Computed values

We ran ωB97X-D3(BJ) on gaseous TiCl4(OH2) (name: aquatetrachlorotitanium) and found that its largest ∠Cl–Ti–O is 175 degrees.

When gaseous TiCl3(OEt)⁻ (doublet, anion of: trichloro(ethoxo)titanium) is calculated with ωB97X-D3(BJ), the largest ∠Cl–Ti–O is 118 degrees.

We ran ωB97X-D3(BJ) on gaseous TiCl3(OSiMe3)⁻ (doublet, anion of: trichloro(trimethylsiloxo)titanium) and found that its largest ∠Cl–Ti–O is 120 degrees.